Simulation summary

## NaGaSi (No. 194), (112̄0) surface, 8.2-Å-thick slab
HISS results
electron affinity: 3.5 eV

## ordered Cd₀.₅Hg₀.₅S, (100) surface slab, around 10 Å thick, {110} surface in the parent cubic setting, substitutional Te on the outermost S sites
DFT-HSE06 results
electron affinity: 3.9 eV